r2SCAN+SOC gives substitutional Hf on the Nb site (Hf_Nb) in trigonal NbS in P-3m1, #164 (1 of 18 replaced) a substitutional energy of -1.01 eV.
HISS gives the (110) surface plane of tetragonal Zr2CoNiSb2 in I-42d, #122 (4.3 Å thick film) an average DOS within approximately ±0.2 eV of the Fermi level of 1.129 states/eV per atom.